Simulation summary

At the SG4 level, rhombohedral Co2PdNiTe6 (#146) shows a density of states within about 0.4 eV of the Fermi level of 0.686 states/eV per atom.
At the r²SCAN+SOC level, the neutral Pt vacancy (5-fold site) in tetragonal La2Pt3AgSn4 (#115) (30-atom supercell) shows a density of states within about 0.4 eV of the Fermi level of 0.453 states/eV per atom.
According to hybrid DFT (HSE06), rhombohedral Mg3Sc6O (#166) has a density of states within about 0.4 eV of the Fermi level of 0.919 states/eV per atom.
At the DFT (r2SCAN) level, the neutral Ru vacancy in tetragonal HfRu2FeC (#123) (30-atom supercell) shows a density of states within about 0.4 eV of the Fermi level of 0.457 states/eV per atom, a spin polarisation near the Fermi level of -8.30 %, a net spin moment of the cell of 4.766 μB and a largest spin moment on one atom of 1.497 μB.
According to hybrid DFT (HSE06), Cu substituting for Ni in Ni2HfGe2 (I4/mmm) (25% Cu) has a density of states within about 0.4 eV of the Fermi level of 0.316 states/eV per atom.
According to DFT-PBEsol, hexagonal ReCoSi (#189) has a density of states within about 0.4 eV of the Fermi level of 0.849 states/eV per atom.
At the r²SCAN+rVV10 level, cubic Nb6FeSn (#200) shows a density of states within about 0.4 eV of the Fermi level of 0.975 states/eV per atom.
At the DFT-PBEsol level, tetragonal ordered EuRhAl4Si0.5Ge1.5 (#107) shows a density of states within about 0.4 eV of the Fermi level of 0.635 states/eV per atom, a spin polarisation near the Fermi level of 63.47 %, a largest spin moment on one atom of 6.518 μB and an energy of mixing from EuRhAl4Si2 and EuRhAl4Ge2 in the P4/mmm structure of 0.416 meV/atom.
At the DFT-PBEsol level, the neutral O vacancy (4-fold site) in tetragonal BaTi4O6 (#123) (33-atom supercell) shows a density of states within about 0.4 eV of the Fermi level of 0.532 states/eV per atom.
According to DFT-PBEsol, Ba2PdAu6Si (R-3m) has a density of states within about 0.4 eV of the Fermi level of 0.395 states/eV per atom.
At the WC level, the neutral Y vacancy (next to 3 Hf, 12 Ni and 1 Y) in rhombohedral Y3HfNi8 (#160) (36-atom supercell) shows a density of states within about 0.4 eV of the Fermi level of 0.812 states/eV per atom.
According to DFT (r2SCAN), the neutral Pt vacancy in monoclinic Pt2Pd5 (#12) (28-atom supercell) has a density of states within about 0.4 eV of the Fermi level of 1.586 states/eV per atom.
At the DFT (r2SCAN) level, rhombohedral LaGe3 (#166) shows a density of states within about 0.4 eV of the Fermi level of 0.402 states/eV per atom.
At the BEEF-vdW level, orthorhombic La2Mn2Rh3B4 (#69) shows a density of states within about 0.4 eV of the Fermi level of 0.385 states/eV per atom, a spin polarisation near the Fermi level of -31.78 % and a largest spin moment on one atom of 1.684 μB.
According to hybrid DFT (HSE06), hexagonal Ba2Ag3In6 (#189) has a density of states within about 0.4 eV of the Fermi level of 0.397 states/eV per atom.
According to DFT-PBEsol, alpha-copper(II) orthovanadate (#2) has a density of states within about 0.4 eV of the Fermi level of 0.319 states/eV per atom, a spin polarisation near the Fermi level of -37.35 % and a largest spin moment on one atom of 0.505 μB.
At the DFT-PBEsol level, tetragonal TiAu2Cu (#123) shows a density of states within about 0.4 eV of the Fermi level of 0.692 states/eV per atom, a spin polarisation near the Fermi level of 2.43 % and a largest spin moment on one atom of 0.468 μB.
At the hybrid DFT (HSE06) level, Sr on a lattice site in alpha-titanium (#194) (3.12% Sr doping) shows a density of states within about 0.4 eV of the Fermi level of 0.698 states/eV per atom.
At the DFT-PBEsol level, a Mo substitutional on W (site 4 of 5) in trigonal V2W5C2N5 (#156) (20% Mo doping) shows a density of states within about 0.4 eV of the Fermi level of 0.329 states/eV per atom.
According to hybrid DFT (HSE06), monoclinic Mn2CoS5O (#8) has a density of states within about 0.4 eV of the Fermi level of 0.223 states/eV per atom, a spin polarisation near the Fermi level of 45.05 % and a largest spin moment on one atom of 3.295 μB.
At the WC level, an I substitutional on Se in trigonal Sc2Se (#164) (1 of 9 replaced) shows a density of states within about 0.4 eV of the Fermi level of 1.169 states/eV per atom.
At the DFT-PBEsol level, Sb substituting for Al (12-fold site) in Fe5Al8 (I-43m) (1 in 16) shows a density of states within about 0.4 eV of the Fermi level of 0.657 states/eV per atom, a spin polarisation near the Fermi level of -55.14 % and a largest spin moment on one atom of 1.700 μB.
According to rVV10, an Au substitutional on Pt in rhombohedral Pt3NiSe8 (#166) (1 of 12 replaced) has a density of states within about 0.4 eV of the Fermi level of 0.363 states/eV per atom.
According to hybrid DFT (HSE06), a neutral Ca vacancy in CaPtPdAl2 (P4/nmm) (40-atom cell) has a density of states within about 0.4 eV of the Fermi level of 0.383 states/eV per atom.
At the DFT (r2SCAN) level, Cd substituting for In in Y2ZrInC (P4/mmm) (1 in 6) shows a density of states within about 0.4 eV of the Fermi level of 0.413 states/eV per atom.
At the TASK level, orthorhombic CaAg2 (#74) shows a density of states within about 0.4 eV of the Fermi level of 0.357 states/eV per atom.
At the OFR2 level, a C substitutional on N (site 4 of 4) in trigonal Mo7RuN8 (#156) (1 of 16 replaced) shows a density of states within about 0.4 eV of the Fermi level of 0.398 states/eV per atom.
According to DFT-PBEsol, a P substitutional on As in rhombohedral CuGeAsS (#160) (6.25% P doping) has a density of states within about 0.4 eV of the Fermi level of 0.119 states/eV per atom.
According to DFT (r2SCAN), a Cl substitutional on O in tetragonal Ca4PtBiO (#107) (1 of 5 replaced) has a density of states within about 0.4 eV of the Fermi level of 0.319 states/eV per atom.
According to optB88-vdW, a Si substitutional on Ga in hexagonal Hf3GaN2 (#194) (25% Si doping) has a density of states within about 0.4 eV of the Fermi level of 0.343 states/eV per atom.
According to hybrid DFT (HSE06), the neutral W vacancy (site 2 of 5) in triclinic ordered TaW2.5Mo0.5N4 (#1) (32-atom supercell) has a density of states within about 0.4 eV of the Fermi level of 0.297 states/eV per atom.
According to r²SCAN+SOC, a Ga substitutional on Al in monoclinic Pt4Pd3Al (#12) (1 of 4 replaced) has a density of states within about 0.4 eV of the Fermi level of 0.909 states/eV per atom.